First-principles data

formula & theory & remark & adatom hop rate per path along the second-easiest diffusion direction at 25 °C [s⁻¹] & adatom hop rate per path along the second-easiest diffusion direction at 100 °C [s⁻¹] & adatom hop rate per path along the second-easiest diffusion direction at 250 °C [s⁻¹] & adatom hop rate per path along the second-easiest diffusion direction at 400 °C [s⁻¹] \\
\hline
a single H adatom on bare anatase TiO2(101) & transition-state theory on HSE06//r2SCAN+rVV10 with r2SCAN+rVV10's prefactor & the same calculation in r2SCAN+rVV10 missed its lab check on barriers; the program warned about an electronic state & 4.4e-10 & 1.4e-05 & 1.9 & 1300 \\